Simulation summary

Crystal, System, Theory, Remark, C_Q(¹⁷O) [MHz]
amorphous InGaZnO4 of low density (5.53 g/cm³), "O atom (bonded to 1 Ga and 3 Zn at 1.84 to 2.14 Å), defect-free, quenched sample 4", HSE06 on r²SCAN geometries, such values missed their lab check; a learned potential made the glass, -4.25